First-principles data

1. O5Pb2U(100) in P2/c, no. 13, against: water: band alignment (HSE06, as a correction to r²SCAN+rVV10) margin for making hydrogen at pH 7 by HSE06 1.20 eV, margin for making oxygen at pH 7 by HSE06 0.63 eV, limiting margin for splitting neutral water by HSE06 at the most stable face 0.63 eV
2. β-plumbous oxide(100) in Pbcm, no. 57: band alignment (HSE06, as a correction to r²SCAN+rVV10) margin for making hydrogen at pH 7 by HSE06 1.77 eV, margin for making oxygen at pH 7 by HSE06 -0.06 eV, limiting margin for splitting neutral water by HSE06 at the most stable face -0.06 eV